Computed values

BaSr₂Ca₃O₆ (C2, monoclinic) | HSE | Ca-site bond length averaged over the 4 nearest neighbours 2.242 Å
TaV₃Cu₂ (Pm, monoclinic) | DFT-LDA | electronic density of states near the Fermi level (within about 0.4 eV) 0.913 states/eV per atom
BiTe (Fm3̄m, cubic), -1.5% (001) biaxial strain | r2SCAN+D3(BJ) | electronic density of states near the Fermi level (within about 0.2 eV) 0.724 states/eV per atom | Fermi-surface average of v_F 12.31 10⁵ m/s | E(ε) − E(0) 6.427 meV atom⁻¹ | mean in-plane normal stress in the tension-positive convention -2.143 GPa
Cs₂AgAuS₂ (Ama2, orthorhombic) | r²SCAN (remark: doubtful: the gap is so narrow that the bands may be inverted) | directional harmonic mean hole mass ⟨1/m_h*⟩⁻¹ 0.193 m₀
BaCuMnTe₃ (P2₁/m, monoclinic) | GGA-PBEsol | mass per unit volume 6.405 g/cm3 | mean nearest-neighbor separation 2.781 Å | a-axis length 8.667 Å | lattice constant b 4.208 Å | unit-cell parameter c 9.513 Å | conventional-cell β 107.4 degrees
TiFe2Al (P4/mmm), -1.5% biaxial strain in the (100) plane | WC | electronic density of states near the Fermi level (within about 0.2 eV) 1.231 states/eV per atom | Fermi-surface average of v_F 1.965 10⁵ m/s | spin polarisation in the vicinity of the Fermi level -9.47 % | largest atomic spin magnetic moment 0.071 μ_B
TiTaCr2N4 (Pmm2), at 4.5 GPa | WC | electronic density of states near the Fermi level (within about 0.2 eV) 0.405 states/eV per atom | spin polarisation in the vicinity of the Fermi level -13.01 % | largest atomic spin magnetic moment 1.908 μ_B
Cd4S3Se (Pm) | HSE | mean atomic volume 26.4 A^3/atom